First-principles data

r²SCAN+rVV10 gives H2Sn2SOI2 [Cm] a calculated VBM–CBM gap of 1.97 eV.
PET-OMAD-S (machine-learned potential) gives ordered NbZr0.5Ti0.5N2 [P3m1] a mean atomic volume of 10.5 Å³ per atom.